crystal	space group	method	a [Å]	cell length b [Å]	cell length c [Å]	ρ [g cm⁻³]	average nearest-neighbour interatomic distance [Å]	angle β between the conventional lattice vectors a and c [deg]
InSnI3	C2/m	HSE06	15.50	4.622	12.74	4.664	3.157	106.6